formula	symmetry	case	theory	average surface energy of the two slab faces [J/m2]	half the trace of the mean surface stress tensor (tensile positive) [N/m]
Sr₅Bi₃ intermetallic	#193	(101̄1)-oriented surface, SrBi-terminated, with Sr beneath and, on the other side, Sr-terminated, with Bi beneath	r2SCAN+rVV10	0.71	-0.2
Y7Rh3	P63mc	(0001) surface, ending in half a plane of Y over 3 Y and, on the other side, ending in half a plane of Y over 3 Rh	DFT (r2SCAN)	1.11	0.0